First-principles data

Within r2SCAN, cubic silicon [Fd$\bar{3}$m, No. 227] ([111] tensile deformation with full transverse and shear relaxation) (remark: on a coarse k-mesh that may miss the band edges) is found to have a band gap (at r2SCAN's highest stress) of 0.00 eV.
The reaction O-H* + O-SiH3* → (O)2SiH2* + H2 (later ligand exchange; following O-H* + SiH3(NiPr2) → O-SiH3* + HNiPr2; the grafted Si is bonded to one O of the surface) on amorphous SiO$_{2}$ surface with an OH density of 4.1 nm⁻² (periodic surface cell, 1.45 nm²) was studied in transition-state theory on ωB97M-V//r2SCAN+rVV10 with a CCSD(T) cluster correction (remark: r2SCAN+rVV10 missed its lab check on barriers; one patch of a glass that a learned potential made), where its log10 of the rate constant of crossing the barrier in s⁻¹ (100 °C) equals -7.2, its log10 of the rate constant of crossing the barrier in s⁻¹ (200 °C) equals -3.4, its log10 of the rate constant of crossing the barrier in s⁻¹ (300 °C) equals -0.9 and its log10 of the rate constant of crossing the barrier in s⁻¹ (400 °C) equals 0.8.
One N2 molecule in porous organosilicate glass (SiCOH) with two methyl groups to three Si (modelled as Si27C18O45H54) (at one cell's bottleneck, centred 2.82 Å from the nearest atom of the undisturbed glass, closest contact N to H 2.87 Å, at the transition state) was studied in r2SCAN+rVV10 (remark: the glass is a bond-switching model; a lower path may be missing; the top is approximate, as no saddle converged), where its harmonic wavenumber of the guest with the glass held still (highest mode) equals 2500 cm-1, its harmonic wavenumber of the guest with the glass held still (2nd highest mode) equals 80 cm-1, its harmonic wavenumber of the guest with the glass held still (3rd highest mode) equals 60 cm-1 and its harmonic wavenumber of the guest with the glass held still (4th highest mode) equals 40 cm-1.
Within HSE06 on r2SCAN geometries, an In atom (neighbours O at 2.11, 2.12, 2.24, 2.25, 2.25, 2.41 and 2.52 Å; nearest metal Ga at 3.01 Å; 4.79 Å from the defect) at an O vacancy (charge +1; the missing O was bonded to 3 In and 1 Ga; nearest metals In at 2.1 Å, In at 2.2 Å, In at 2.5 Å, Ga at 3.2 Å and Ga at 3.2 Å) in non-crystalline In-Ga oxide of metal composition In:Ga = 1:1 (remark: a learned potential made the glass; this form is never the stable one in HSE06) is found to have a net s spin on the atom (in its PAW sphere) of 0.005 electrons, a net p spin on the atom (in its PAW sphere) of 0.002 electrons and a net d spin on the atom (in its PAW sphere) of 0.000 electrons.
Within RPBE//rev-vdW-DF2, the reaction 3 IrCp(CO)2(g) + 10 SiH3Cl(g) → Ir3Si5(s) + 3 CpH(g) + 5 SiCl2(g) + 6 CO(g) + 27/2 H2(g) (remark: this method missed its lab check, putting depositions too far uphill) is found to have an electronic reaction energy of 5.30 eV, a reaction free energy with each gas at 1 bar (200 °C) of -4.08 eV, a reaction free energy with each gas at 1 bar (300 °C) of -5.85 eV and a reaction free energy with each gas at 1 bar (400 °C) of -7.63 eV.
a free-standing (111) film of 2 cation layers cut from polar orthorhombic (Pca21) Hf0.5Zr0.5O2 (polar axis c, Hf and Zr in alternate planes, in-plane lattice relaxed, with areas as cut, bare, faces named by its polarization as cut) was studied in r2SCAN+rVV10 (remark: this method missed its lab check; the film left that phase as it relaxed, and what it became depends on the search), where its change from the bulk in the spacing between cation layers 1 and 2 (counted from the polarization's positive face) equals 8.1 %.
Within LAK on r2SCAN geometries, an O atom (bonded to 3 In and 1 Zn; 3.47 Å from the defect) at an O vacancy holding one H (charge -1; as H on metal; the missing O was bonded to 2 In and 2 Zn; nearest metals Zn at 1.8 Å, In at 2.1 Å, Zn at 2.1 Å, In at 2.4 Å and Ga at 3.3 Å) in a-InGaZnO$_{4}$ cooled at a rate of 270 × 10¹² K/s (remark: such values missed their lab check; a learned potential made the glass; it may ionize in a larger cell; metals trap two of the electrons, and in HSE06 such forms are almost never as stable as charge +1) is found to have a quadrupole coupling C_Q of ¹⁷O of 3.32 MHz.
the gas-phase dissociative ionization e⁻ + Ga(iPr) → Ga + iPr⁺ + 2 e⁻ was studied in B2GP-PLYP-D3(BJ)//ωB97X-D3(BJ) (remark: not checked against measurements), where its thermochemical threshold energy at 0 K equals 9.59 eV.
gaseous CHF=CF (name: 1,2-difluorovinyl radical) was studied in ωB97M-V without VV10//ωB97X-D3(BJ), where its dipole moment equals 1.27 D.
Interstitial P in wurtzite BeO [P63mc] (with the pure elements as reservoirs) was studied in r2SCAN with HSE06 band edges (remark: a lower state may be missing; not checked against measurements), where its formation energy with Fermi level in mid gap equals 11.41 eV and its most stable charge with Fermi level in mid gap equals 0.00 e.
Within HSE06, a nitrogen–silicon defect pair (N$_{\mathrm{O}}$–Si$_{\mathrm{In}}$) in cubic indium(III) oxide (charge +3, spin 1/2, on the In site with 6 O at a mean 2.19 Å, about C1 symmetry, nucleus: O with 1 N at 1.36 Å and 2 In at 2.31 to 2.35 Å, 1.36 Å from the atom with the most spin) is found to have an isotropic ¹⁷O hyperfine coupling a of -21.4 MHz, an axial ¹⁷O hyperfine coupling b (A∥ = a + 2b) of -35.5 MHz, a quadrupole coupling eQVzz/h of ¹⁷O of -11.4 MHz, a field-gradient asymmetry η of 0.75, a net spin on the atom (in its Voronoi cell) of 0.196 electrons and a net s spin on the atom (in its PAW sphere) of 0.004 electrons.
Within ωB97M-V//ωB97X-D3(BJ), the reaction CoOF$_{2}$(g) + e⁻ → CoOF(g) + F⁻(g) (remark: not checked against measurements) is found to have a thermochemical threshold energy at 0 K of -0.79 eV.
Within r2SCAN, Yb-doped antipolar orthorhombic Pbca Hf$_{0.5}$Zr$_{0.5}$O$_{2}$ with 12.5% Yb on the cation sites and 3.12% charge-compensating O vacancies on the O sites (zero pressure, one Hf$_{14}$Zr$_{14}$Yb$_{4}$O$_{62}$ SQS) (remark: not checked against measurements) is found to have a shortest edge of the pseudocubic cell of 5.066 Å, a middle edge of the pseudocubic cell of 5.130 Å and a longest edge of the pseudocubic cell of 5.261 Å.
[Au(H$_{2}$O)$_{4}$]³⁺(aq) + C$_{3}$H$_{3}$N$_{2}$⁻(aq) ⇌ [Au(C$_{3}$H$_{4}$N$_{2}$)(OH)(H$_{2}$O)$_{2}$]²⁺(aq) + H$_{2}$O (ligand, in any protonation state: imidazole) was studied in ωB97M-V/SMD//B3LYP-D4 with 12 explicit outer waters (remark: this method missed its lab check; the method's mean absolute error on like measurements is 1.8 log units), where its log10 of the binding constant at 25 °C equals 31.3 and its standard Gibbs energy of reaction at 25 °C equals -178.4 kJ/mol.
A substitutional fluorine atom (F$_{\mathrm{C}}$) in diamond (carbon) (M$_{tot}$ = 1 μ_B at q = 0, M$_{tot}$ = 2 μ_B at q = -1) was studied in HSE06 (remark: may be a broken-symmetry spin state; such values missed their lab check), where its relaxation energy (charge 0, from the geometry of charge -1) equals 0.08 eV, its Huang Rhys factor (charge 0, from the geometry of charge -1) equals 1.3, its effective phonon energy (charge 0, along the 0/-1 configuration coordinate) equals 63 meV, its relaxation energy (charge -1, from the geometry of charge 0) equals 0.07 eV, its Huang Rhys factor (charge -1, from the geometry of charge 0) equals 1.2 and its effective phonon energy (charge -1, along the 0/-1 configuration coordinate) equals 62 meV.
Within ωB97X-D3(BJ), the reactant complex of the gas-phase reaction Mo(N(CH3)2)4 + SiH3OH → Mo(N(CH3)2)3(OSiH3) + HN(CH3)2 (singlet; second reactant: a molecular model of a lone silanol, in its smallest model; surface modeled: silica) is found to have a Mo-N distance (bond that the reaction breaks) of 1.94 Å, a Mo-N Mayer bond order (bond that the reaction breaks) of 0.98, a H-O distance (bond that the reaction breaks) of 0.96 Å, a H-O Mayer bond order (bond that the reaction breaks) of 0.92, a Mo-O distance (bond that the reaction forms) of 2.32 Å and a Mo-O Mayer bond order (bond that the reaction forms) of 0.27.
Within harmonic transition-state theory on rev-vdW-DF2, the elementary step SiClF$_{2}$* → SiF$_{2}$* + Cl* on the Ru/Si-terminated (110) surface of RuSi in the CsCl structure type (remark: this method missed its lab check on barriers) is found to have a log10 of the forward rate constant in s⁻¹ (200 °C) of 4.9, a log10 of the forward rate constant in s⁻¹ (300 °C) of 6.2, a log10 of the forward rate constant in s⁻¹ (400 °C) of 7.2 and a log10 of the backward rate constant in s⁻¹ (300 °C, per site at unit coverages) of 9.7.
Within r2SCAN+rVV10, a C atom (bonded to O and 2 C; one of 2 alike) of intact adsorbed acetylacetone (enol) on bare InP(110) (coverage 0.68 per nm²) is found to have a bond length C-O of 1.27 Å, a shortest bond length C-C of 1.41 Å, a longest bond length C-C of 1.48 Å and a height above the adsorbate-free surface's top heavy atom of 2.3 Å.
layered hexagonal (held flat) Al0.67Sc0.33N with B on 8.33% of the cation sites (clamped to the wurtzite phase's (0001) plane at +1% biaxial strain, one quasi-random Al28Sc16B4N48 cell) was studied in HSE06 on r2SCAN+rVV10 geometries (remark: this method missed its lab check), where its calculated band gap (counting any defect levels) equals 2.66 eV.
An ordered monolayer of the carboxylic acid C9H18O2 (R-COOH → RCOO* + ½ H2, R = octyl) on pristine TiN(100) was studied in optB88-vdW on rev-vdW-DF2 geometries (remark: not checked against measurements; a small difference, which magnifies errors), where its reaction energy per added molecule (on going from 3.20 to 3.74 per nm², negative if favourable) equals -4.2 eV and its reaction energy per added molecule (on going from 3.74 to 4.48 per nm², negative if favourable) equals -3.5 eV.
Within scalar-relativistic Hartree-Fock, a single gas-phase pair of neutral Ni and Cd atoms (lowest state found, E(AB) − E(A) − E(B)) (remark: not checked against measurements) is found to have an interaction energy (1.3 Å apart) of 43.99 eV, an interaction energy (1.4 Å apart) of 29.34 eV, an interaction energy (1.5 Å apart) of 19.93 eV, an interaction energy (1.6 Å apart) of 13.82 eV, an interaction energy (1.8 Å apart) of 6.988 eV and an interaction energy (2 Å apart) of 3.897 eV.
Within r2SCAN+rVV10//rev-vdW-DF2, the H-transfer step from adsorbed CH$_{3}$CHCHC to the Ir(111) surface, CH$_{3}$CHCHC* → CH$_{2}$CHCHC* + H* (remark: not checked against measurements) is found to have a reaction energy (each species adsorbed separately) of -0.30 eV.
An O atom (bonded to 2 Si at 1.63 to 1.67 Å with an angle of 135°; 3.5 Å from the defect's centre; 0.9 Å into the amorphous SiO2 from the Si/SiO2 interface at the channel's lower face) at a Si dangling bond (backed by three Si) (charge 0; spin moment 1 μB; 0.7 Å into the Si from the Si/SiO2 interface at the channel's lower face) in a stack of La-incorporated HfO$_{2}$/SiO$_{2}$ on Si(001) was studied in PBEsol ΔSCF on HSE06 geometries (remark: atoms' shifts narrowly missed their lab check; one small model of the interface; the mean of any spin-split line), where its core-level O 1s binding-energy shift (relative to the mean line inside the amorphous SiO2 on the channel's upper face without the defect) equals -0.87 eV.
regular network In-O bond near the interface of a-In$_{3}$GaZn$_{2}$O$_{8}$ with an a-Al$_{2}$O$_{3}$ overlayer (3.3 Å into the amorphous In3GaZn2O8 from interface 2, total charge 0, reaction: In-O + H2O → In-OH + H-O) was studied in r2SCAN+rVV10 + transition-state theory with a kT/h prefactor (remark: one path at one site in one model; an end point may not be fully relaxed; not checked against measurements), where its log10 of the zero-point-corrected forward rate per second (at 125 °C) equals 10.3, its log10 of the zero-point-corrected forward rate per second (at 400 °C) equals 11.6, its log10 of the zero-point-corrected reverse rate per second (at 125 °C) equals 5.8 and its log10 of the zero-point-corrected reverse rate per second (at 400 °C) equals 8.9.